DFT results

Cu-Zn compound CuZn₂ in Pnma, No. 62 by r2SCAN meta-GGA → 3d-projected local density of states at the Fermi level per eV per copper atom 0.069, 3d-projected local density of states at the Fermi level per eV per zinc atom 0.006
LuAgSn in P63mc by r2SCAN meta-GGA → 5d-projected local density of states at the Fermi level per eV per lutetium atom 0.23, 4f-projected local density of states at the Fermi level per eV per lutetium atom 0.00, 4d-projected local density of states at the Fermi level per eV per silver atom 0.027, 5s-projected local density of states at the Fermi level per eV per tin atom 0.004, 5p-projected local density of states at the Fermi level per eV per tin atom 0.083
12L-perovskite Ba₄CeIr₃O₁₂ by r2SCAN meta-GGA → 5d-projected local density of states at the Fermi level per eV per barium atom 0.038, 5d-projected local density of states at the Fermi level per eV per cerium atom 0.015, 4f-projected local density of states at the Fermi level per eV per cerium atom 0.16, 5d-projected local density of states at the Fermi level per eV per iridium atom 1.08, 2p-projected local density of states at the Fermi level per eV per oxygen atom 0.24
Sc-Rh-Ga compound Sc₃Rh₄Ga in R3̄m, No. 166 by r2SCAN meta-GGA → 3d-projected local density of states at the Fermi level per eV per scandium atom 0.17, 4d-projected local density of states at the Fermi level per eV per rhodium atom 0.081, 4s-projected local density of states at the Fermi level per eV per gallium atom 0.012, 4p-projected local density of states at the Fermi level per eV per gallium atom 0.24
CoTi4S8 in C2/m by r2SCAN meta-GGA → 3d-projected local density of states at the Fermi level per eV per cobalt atom 0.26, 3d-projected local density of states at the Fermi level per eV per titanium atom 0.72, 3p-projected local density of states at the Fermi level per eV per sulfur atom 0.073
La-Cu-Al compound La₅Cu₂Al in I4/mcm, No. 140 by r2SCAN meta-GGA → 5d-projected local density of states at the Fermi level per eV per lanthanum atom 1.18, 4f-projected local density of states at the Fermi level per eV per lanthanum atom 0.13, 3d-projected local density of states at the Fermi level per eV per copper atom 0.13, 3p-projected local density of states at the Fermi level per eV per aluminum atom 0.66
Ba₃Nb₅O₁₅ (barium niobium oxide) in P4/mbm, No. 127 by r2SCAN meta-GGA → 5d-projected local density of states at the Fermi level per eV per barium atom 0.010, 4d-projected local density of states at the Fermi level per eV per niobium atom 0.45, 2p-projected local density of states at the Fermi level per eV per oxygen atom 0.015
Y3NiGe3 in C2/m by r2SCAN meta-GGA → 4d-projected local density of states at the Fermi level per eV per yttrium atom 0.65, 3d-projected local density of states at the Fermi level per eV per nickel atom 0.54, 4s-projected local density of states at the Fermi level per eV per germanium atom 0.015, 4p-projected local density of states at the Fermi level per eV per germanium atom 0.26
Pt₃ZnB (platinum zinc boride) in C2/m, No. 12 by r2SCAN meta-GGA → 5d-projected local density of states at the Fermi level per eV per platinum atom 0.25, 3d-projected local density of states at the Fermi level per eV per zinc atom 0.013, 2p-projected local density of states at the Fermi level per eV per boron atom 0.18
Ni-Ir compound Ni₅Ir in Cmmm, No. 65 by r2SCAN meta-GGA → 3d-projected local density of states at the Fermi level per eV per nickel atom 1.11, 5d-projected local density of states at the Fermi level per eV per iridium atom 0.87
Pd5PtSn2 in Pbam by r2SCAN meta-GGA → 4d-projected local density of states at the Fermi level per eV per palladium atom 0.23, 5d-projected local density of states at the Fermi level per eV per platinum atom 0.31, 5s-projected local density of states at the Fermi level per eV per tin atom 0.015, 5p-projected local density of states at the Fermi level per eV per tin atom 0.030
Lu6MoSb2 in P-62m by r2SCAN+rVV10 → 5d-projected local density of states at the Fermi level per eV per lutetium atom 0.30, 4f-projected local density of states at the Fermi level per eV per lutetium atom 0.001, 4d-projected local density of states at the Fermi level per eV per molybdenum atom 0.10, 5s-projected local density of states at the Fermi level per eV per antimony atom 0.006, 5p-projected local density of states at the Fermi level per eV per antimony atom 0.055
Ba-Pd-In-Sn compound BaPdIn₂Sn in I4mm, No. 107 by r2SCAN meta-GGA → 5d-projected local density of states at the Fermi level per eV per barium atom 0.41, 4d-projected local density of states at the Fermi level per eV per palladium atom 0.20, 5s-projected local density of states at the Fermi level per eV per indium atom 0.096, 5p-projected local density of states at the Fermi level per eV per indium atom 0.33, 5s-projected local density of states at the Fermi level per eV per tin atom 0.027, 5p-projected local density of states at the Fermi level per eV per tin atom 0.41
Fe-Ni-Ir compound FeNiIr₂ in I4/mmm, No. 139 by r2SCAN meta-GGA → 3d-projected local density of states at the Fermi level per eV per iron atom 0.32, 3d-projected local density of states at the Fermi level per eV per nickel atom 0.49, 5d-projected local density of states at the Fermi level per eV per iridium atom 0.62
ordered W₀.₃₇₅Mo₀.₆₂₅ in Pmm2, No. 25 by r2SCAN meta-GGA → 5d-projected local density of states at the Fermi level per eV per tungsten atom 0.37, 4d-projected local density of states at the Fermi level per eV per molybdenum atom 0.48
Pt₅CdP (platinum cadmium phosphide) in P4/mmm, No. 123 by r2SCAN meta-GGA → 5d-projected local density of states at the Fermi level per eV per platinum atom 0.43, 4d-projected local density of states at the Fermi level per eV per cadmium atom 0.010, 3p-projected local density of states at the Fermi level per eV per phosphorus atom 0.16
Y2AuAl6Si4 in R-3m by r2SCAN meta-GGA → 4d-projected local density of states at the Fermi level per eV per yttrium atom 0.53, 5d-projected local density of states at the Fermi level per eV per gold atom 0.023, 3p-projected local density of states at the Fermi level per eV per aluminum atom 0.12, 3p-projected local density of states at the Fermi level per eV per silicon atom 0.11
C₃Si₃Ta₂Ti₄ in C2/c, No. 15 by r2SCAN meta-GGA → 3d-projected local density of states at the Fermi level per eV per titanium atom 0.59, 5d-projected local density of states at the Fermi level per eV per tantalum atom 0.47, 3p-projected local density of states at the Fermi level per eV per silicon atom 0.17, 2p-projected local density of states at the Fermi level per eV per carbon atom 0.054
TiCoGe2 in Pbam by r2SCAN meta-GGA → 3d-projected local density of states at the Fermi level per eV per titanium atom 0.98, 3d-projected local density of states at the Fermi level per eV per cobalt atom 0.84, 4s-projected local density of states at the Fermi level per eV per germanium atom 0.033, 4p-projected local density of states at the Fermi level per eV per germanium atom 0.16
Pd-Au-Sn compound PdAu₅Sn₈ in I4̄, No. 82 by r2SCAN meta-GGA → 4d-projected local density of states at the Fermi level per eV per palladium atom 0.21, 5d-projected local density of states at the Fermi level per eV per gold atom 0.079, 5s-projected local density of states at the Fermi level per eV per tin atom 0.097, 5p-projected local density of states at the Fermi level per eV per tin atom 0.41
PdPtAg4 in Pmmm by r2SCAN meta-GGA → 4d-projected local density of states at the Fermi level per eV per palladium atom 0.25, 5d-projected local density of states at the Fermi level per eV per platinum atom 0.36, 4d-projected local density of states at the Fermi level per eV per silver atom 0.048
Ni₂PdGe₂ (nickel palladium germanide) in Immm, No. 71 by r2SCAN meta-GGA → 3d-projected local density of states at the Fermi level per eV per nickel atom 0.46, 4d-projected local density of states at the Fermi level per eV per palladium atom 0.23, 4s-projected local density of states at the Fermi level per eV per germanium atom 0.060, 4p-projected local density of states at the Fermi level per eV per germanium atom 0.31
Y-Sc-Pt compound YSc₃Pt₂ in Pmc2₁, No. 26 by r2SCAN meta-GGA → 4d-projected local density of states at the Fermi level per eV per yttrium atom 1.04, 3d-projected local density of states at the Fermi level per eV per scandium atom 1.00, 5d-projected local density of states at the Fermi level per eV per platinum atom 0.11
Mg-Ni-Ir-In compound MgNiIrIn in F4̄3m, No. 216 by r2SCAN meta-GGA → 3d-projected local density of states at the Fermi level per eV per nickel atom 0.55, 5d-projected local density of states at the Fermi level per eV per iridium atom 0.41, 5s-projected local density of states at the Fermi level per eV per indium atom 0.032, 5p-projected local density of states at the Fermi level per eV per indium atom 0.24
Ba-Au-Zn-Al compound Ba₂Au₄Zn₃Al in P4̄m2, No. 115 by r2SCAN meta-GGA → 5d-projected local density of states at the Fermi level per eV per barium atom 0.62, 5d-projected local density of states at the Fermi level per eV per gold atom 0.054, 3d-projected local density of states at the Fermi level per eV per zinc atom 0.005, 3p-projected local density of states at the Fermi level per eV per aluminum atom 0.91
La-Ni-In compound La₅Ni₆In₁₁ in Cmmm, No. 65 by r2SCAN meta-GGA → 5d-projected local density of states at the Fermi level per eV per lanthanum atom 0.39, 4f-projected local density of states at the Fermi level per eV per lanthanum atom 0.046, 3d-projected local density of states at the Fermi level per eV per nickel atom 0.37, 5s-projected local density of states at the Fermi level per eV per indium atom 0.032, 5p-projected local density of states at the Fermi level per eV per indium atom 0.19
Mg3Ni4Ge4 in Immm by r2SCAN meta-GGA → 3d-projected local density of states at the Fermi level per eV per nickel atom 0.46, 4s-projected local density of states at the Fermi level per eV per germanium atom 0.029, 4p-projected local density of states at the Fermi level per eV per germanium atom 0.47
Ta-Mn-Ru compound Ta₆Mn₅Ru in Immm, No. 71 by r2SCAN meta-GGA → 5d-projected local density of states at the Fermi level per eV per tantalum atom 0.17, 3d-projected local density of states at the Fermi level per eV per manganese atom 0.21, 4d-projected local density of states at the Fermi level per eV per ruthenium atom 0.15
Pt-Ag-Au compound PtAg₅Au₄ in P4/mmm, No. 123 by r2SCAN meta-GGA → 5d-projected local density of states at the Fermi level per eV per platinum atom 0.50, 4d-projected local density of states at the Fermi level per eV per silver atom 0.053, 5d-projected local density of states at the Fermi level per eV per gold atom 0.062
Li₄MnNp₃Se₈ (lithium manganese neptunium selenide) in R3̄m, No. 166 by r2SCAN meta-GGA → 3d-projected local density of states at the Fermi level per eV per manganese atom 0.009, 6d-projected local density of states at the Fermi level per eV per neptunium atom 0.069, 5f-projected local density of states at the Fermi level per eV per neptunium atom 0.64, 4p-projected local density of states at the Fermi level per eV per selenium atom 0.059
Sc-Ni-Zn compound Sc₂Ni₃Zn₄ in Fmmm, No. 69 by r2SCAN meta-GGA → 3d-projected local density of states at the Fermi level per eV per scandium atom 0.62, 3d-projected local density of states at the Fermi level per eV per nickel atom 0.39, 3d-projected local density of states at the Fermi level per eV per zinc atom 0.011
Ta₃Sb (tantalum antimonide) in P4/mmm, No. 123 by r2SCAN meta-GGA → 5d-projected local density of states at the Fermi level per eV per tantalum atom 0.58, 5s-projected local density of states at the Fermi level per eV per antimony atom 0.025, 5p-projected local density of states at the Fermi level per eV per antimony atom 0.073